First-principles data

We ran GGA-PBEsol on As substituting for Ge (5-fold site) in Ca2Ir4InGe3 [C222] (1 in 9) and found that its density of states within about 0.4 eV of the Fermi energy is 0.395 states/eV per atom.